Computed values

1. rubidium copper cobalt fluoride (Rb₃Cu₂CoF₉) (No. 8): r2SCAN+U energy above hull (E_hull) 18 meV atom⁻¹, volumetric mass density 4.87 g cm⁻³
2. iron tin fluoride (FeSn₂F₆) (No. 14): r2SCAN+U shifted to the HSE06 gap RI at 589 nm (along b) 1.66, refractive index (589 nm, 23° from c) 1.67, refractive index at 589 nm for light polarized at 11° to a 1.68
3. intermetallic HoFe₆Sn₆ (No. 71): r²SCAN E_form -0.08 eV/atom
4. strontium gold gallium silicide (Sr₂Au₆GaSi) (No. 166): r²SCAN ε1 at 633 nm -8.9, imaginary part of the relative permittivity at 633 nm 14
5. BiSn2S4 (R-3m): r2SCAN+rVV10 avg. Bader vol. (Bi) 21.9 Å^3, avg. Bader vol. (Sn) 20.7 Å^3, avg. Bader vol. (S) 27.3 Å^3
6. rubidium nickel cobalt sulfide (Rb₂NiCo₂S₄) (No. 69): r2SCAN shifted to the HSE06 gap theoretical onset energy in excess of the band gap Eg 0.27 eV, direct absorption onset at α = 10 μm⁻¹ 2.65 eV, α at 589 nm (direct transitions only) 0.00 per μm, photovoltaic efficiency limit of a 0.5 μm film from direct optical transitions 11.0 %
7. intermetallic Y₃Rh₃Zn (No. 63): r²SCAN hyperbolic bandwidth 0.00 eV, average interband ε₂ between 800 and 2500 nm 33
8. Sc6Ag5Ga (Cmmm): r²SCAN hyperbolic bandwidth 0.00 eV, average interband ε₂ between 800 and 2500 nm 21
9. β-PdZn (No. 123): r²SCAN average interband ε₂ between 800 and 2500 nm 14
10. vanadium ruthenium arsenide (V₂Ru₅As) (No. 55): r²SCAN avg. Bader vol. (V) 9.0 Å^3, avg. Bader vol. (Ru) 15.2 Å^3, avg. Bader vol. (As) 13.4 Å^3
11. intermetallic CuAg₁₄Au (No. 38): r²SCAN E_form 0.01 eV/atom
12. intermetallic RhPtZn (No. 6): r²SCAN ε1 at 633 nm -15, imaginary part of the relative permittivity at 633 nm 21